First-principles data

Within DFT (r2SCAN), Be2MgSe5Zn2 (R3m) (remark: doubtful) is found to have a c-axis lattice thermal conductivity at 300 K of 7.114 W/(m·K). S2SnTe2W (P3m1) was studied in r²SCAN+rVV10, where its lowest Γ-point phonon frequency excluding acoustic modes (imaginary reported as negative) equals 19.15 cm^-1. RbOsF6 (R-3m) was studied in vdW-DF-C09, where its lowest Γ-point phonon frequency excluding acoustic modes (imaginary reported as negative) equals -48.09 cm^-1. oxygen difluoride (OF2) (I41/amd) (external pressure of 1 GPa) was studied in r²SCAN+D3(BJ) (remark: without LO-TO splitting), where its ω_max(Γ) equals 1018 cm^-1.